We ran HSE06 on a Li–Pt defect pair (Li(i)–Pt(Si)) in diamond cubic Si (most stable geometry for each charge state) (remark: the spin is unsure) and found that its relaxation volume in charge state -1 with the Fermi level at the valence band maximum is 4.6 Å³, its V_rel (q = -1, E_F = CBM) is 7.5 Å³, its (dE_f/dε_∥)_min over orientations, (001) biaxial strain, tension positive, q = -1, E_F = E_VBM is -73 meV/%, its max. slope of formation energy vs. (001) biaxial tensile strain across orientational variants of the defect, q = -1, E_F = VBM is -17 meV/%, its rate of change of the formation energy with uniaxial-stress tensile strain along [110], q = -1, Fermi energy at the valence band edge, lowest value over orientations is -77 meV/% and its formation energy change per unit tensile strain under [110] uniaxial stress, highest value over orientations, q = -1, E_F at the valence band maximum is 9 meV/%.
When the reaction O-H* + O-SiH2(NEt2)* → (O)2SiH2* + HNEt2 (later ligand exchange; following O-H* + SiH2(NEt2)2 → O-SiH2(NEt2)* + HNEt2; the grafted Si is bonded to one O of the surface) on α-cristobalite SiO2(101) with 4.9 single silanols per nm² (1.63 nm² cell) is calculated with r²SCAN+rVV10, the highest occupied orbital energy E_HOMO of the unreacted slab (vacuum level at zero) is -6.23 eV, the slab ε_LUMO referenced to the vacuum level (before reaction) is -1.05 eV, the highest occupied level of the slab relative to the vacuum level after the reaction and removal of any gaseous product is -8.03 eV and the position of the reacted slab's lowest empty electronic state relative to E_vac after release of any product gas is -1.47 eV.
We ran ωB97M-V//ωB97X-D3(BJ) on the reactant complex of the gas-phase protolysis WBr5 + HN(CH3)2 → W(N(CH3)2)Br4 + HBr (doublet) (remark: not checked against measurements; strong spin-orbit coupling is left out) and found that its enthalpy relative to the separated reactants at 298 K is -123.9 kJ/mol.
We ran RPBE on r²SCAN+rVV10 geometries on a hexagonal wurtzite AlN(0001) slab between the Ti-terminated (111) surfaces of two TiN electrodes shorted together (8 cation planes thick, rock-salt TiN strained to fit the film, abrupt single-domain model, with 2/3 N added for each outermost cation at its top interface, polarized away from the top interface) (remark: not checked against measurements; an electrode reconstructed; includes any change in the interface's reconstruction) and found that its nitrogen addition energy measured from the stoichiometric interface, with an uncorrected N2 reference at 0 K is 0.01 eV per N added.
When Cu on La's site in hexagonal La2O3 (P-3m1) (charge +2, spin 1, about C1 symmetry) is calculated with DD-PBE0 on HSE06 geometries (remark: a lower, rearranged state exists), the total copper spin population is 0.00 electrons, the total lanthanum spin population is -0.01 electrons and the total oxygen spin population is 2.02 electrons.
We ran rev-vdW-DF2 on AlH(acac) adsorbed on Al/Ru-terminated RuAl(110) (acac: acetylacetonate) and found that its shortest Al–Ru bond length between adsorbate and surface is 2.43 Å, its d_min(Al_ads-Al_surf) is 2.89 Å, its shortest H–Ru bond length between adsorbate and surface is 1.70 Å, its longest C-C bond length in the adsorbate is 1.49 Å, its largest Al-O bond length inside the adsorbate is 1.84 Å and its C–O bond length in the adsorbate is 1.30 Å.
When an O atom (bonded to 2 In and 2 Zn; 3.04 Å from the defect) at an O vacancy (charge +2; the missing O was bonded to 2 In and 1 Zn; nearest metals Zn at 2.2 Å, In at 2.6 Å, In at 2.6 Å, Zn at 2.9 Å and In at 3.1 Å) in amorphous 3:1:2 indium-gallium-zinc oxide is calculated with r2SCAN (remark: such values missed their lab check; a learned potential made the glass), the ¹⁷O QCC (C_Q) is -1.83 MHz and the quadrupolar asymmetry is 0.71.
When Re substituting for Au in Al2Au (Fm-3m, cubic) (element-rich limits at μ_i = μ_i(pure element) or where a vacancy formation energy reaches zero, other compounds neglected) is calculated with optB86b-vdW on r²SCAN geometries (remark: not checked against measurements), the heat of solution of bulk rhenium at the Au-rich limit is 1.92 eV and the heat of solution of bulk rhenium at the Al-rich limit is 0.60 eV.